Simulation summary

Compound; Space group; System; Theory; Remark; Result
Ga₂TaSbO₈; Cmmm; -; mBJ; doubtful; electron effective mass 0.74 m_e
Hg2Be5S7; I-4m2; -; r²SCAN; -; formation energy -0.88 eV/atom
ZrSiSe4; I41/amd; -; GGA-PBEsol; doubtful; static dielectric constant 19.9
TaTiNb₅Pd; Immm; -; PET-MAD-S 1.6 (machine-learned potential); -; bulk modulus 142 GPa
MgHfPd₂; Fm-3m; -; HSE; -; formation energy -0.82 eV/atom
C16H6Cl2N4; P21/c; -; HSE06+D3(BJ); -; calculated smallest direct gap 2.414 eV
Pd₅Zn; P4/mmm; -; GGA-PBEsol; -; density of states within about 0.2 eV of the Fermi level 1.414 states/eV per atom
Sr₂Cr₃O₃S₂; Pbam; -; PET-OMat-S (machine-learned potential); without LO-TO splitting; highest zone-center phonon 535 cm-1
Ti₂Br₅Cl; Amm2; at the lattice parameters of Zr₂Br₅Cl; r2SCAN+D3(BJ); doubtful: two programs disagree under rVV10; largest spin moment on one atom 0.875 μB
Sr2BiTaO6; Fm-3m; -; HSE; -; calculated band gap 3.31 eV
B₄NP₂Sb; P3m1; -; PET-OMat-S (machine-learned potential); -; volume 11.9 Å³/atom
Ag2HgSnS2Se2; Cm; -; TM; -; energy relative to the Fmm2 order -1.699 meV/atom
Zn₄Cu₃; I4/mmm; -1.5% uniaxial strain parallel to [110]; r²SCAN; -; "lattice constant a 2.942 Å; lattice constant c 20.49 Å; density 8.466 g/cm³; mean distance to the nearest neighbour 2.504 Å; shortest distance from Cu to its first shell of neighbours 2.487 Å; longest distance from Cu to its first shell of neighbours 2.999 Å"
La₂Rh₄CoBi₃; P-4m2; -; HSE; doubtful; spin polarisation near the Fermi level 15.32 %
La₆Sn₃O₂; I4/mmm; (001) biaxial strain, ε = +0.8%; MACE-MPA-0 (machine-learned potential); -; "energy relative to the unstrained cell 1.131 meV/atom; mean in-plane stress, positive in tension 0.765 GPa"
MnNiSb₂; P-3m1; -; HSE12; not the ground state; "density of states within about 0.2 eV of the Fermi level 0.211 states/eV per atom; spin polarisation near the Fermi level 71.61 %; largest spin moment on one atom 4.499 μB"
Ag₂HgGeS₂Te₂; Aem2; -; PBE0; -; calculated band gap 1.67 eV
BaSr₃Au₄Pb₄; C2/m; -; r²SCAN; -; "density 9.404 g/cm³; mean distance to the nearest neighbour 3.035 Å; lattice constant a 18.86 Å; lattice constant b 4.939 Å; lattice constant c 8.541 Å; β of the conventional cell 116.5 °"
C18H15NO2; P21; at 1.5 GPa; M08-SO; -; calculated band gap 7.19 eV
Ti₄NiGaN₂; P-6m2; -0.5% uniaxial strain parallel to [1-100]; mTASK; -; density of states within about 0.2 eV of the Fermi level 0.587 states/eV per atom
Cd4MgO5; I4/m; -; MACE-MPA-0 (machine-learned potential); without LO-TO splitting; highest zone-center phonon 405 cm-1
La₅As₄P; I4/mmm; -; PET-OMat-S (machine-learned potential); -; lowest optical phonon at the zone centre (negative if imaginary) 42.70 cm⁻¹
C₁₀H₆O₆; C2/c; pressure: 1.5 GPa; HSE06+D3(BJ); without LO-TO splitting; highest zone-center phonon 3334 cm-1
MoPt₂; Immm; (010)-plane biaxial strain: +2%, cell clamped out of plane; MEAM (force field); -; "energy relative to the unstrained cell 21.13 meV/atom; mean in-plane stress, positive in tension 10.72 GPa"
PbP; R-3m; -; vdW-DF-C09; -; calculated band gap 0.00 eV
Ba4CuAuSb2; P4/mmm; on the lattice of Ba4CuAuAs2; BEEF-vdW; -; hole mass (harmonic mean over directions) 0.147 m_e
Ni₆CoSi₇; P4/mmm; (100) biaxial strain, ε = -1.5%; vdW-DF2; -; density of states within about 0.4 eV of the Fermi level 0.368 states/eV per atom
La₄Ir₃Zn; Pmm2; -; PET-OMat-S (machine-learned potential); -; formation energy -0.64 eV/atom
Ge₃Si; P2₁/m; (001)-plane biaxial strain: +2%, cell clamped out of plane; Tersoff (force field); -; "energy relative to the unstrained cell 10.48 meV/atom; mean in-plane stress, positive in tension 3.675 GPa"
Pb3Cd2S3Te2; R3m; -; mBEEF; -; calculated band gap 0.78 eV
half-Heusler HfPtPb; F-43m; -; GGA-PBEsol; -; bulk modulus 141 GPa
HfZr₂TiO₈; C222; (010) biaxial strain, ε = -1.5%; GGA-PBEsol; -; static dielectric constant 18.4